HSE06+TS (on r2SCAN+rVV10's structures) predicts that monoclinic tetraarsenic trisulfide [#11] (scheme: MBD, parts: molecules) has a HSE06+TS lattice energy of 83.7 kJ/mol.
HSE06+TS (on r2SCAN+rVV10's structures) gives monoclinic tetraphosphorus heptasulfide [#14] (scheme: MBD, parts: molecules) a HSE06+TS lattice energy of 116.0 kJ/mol.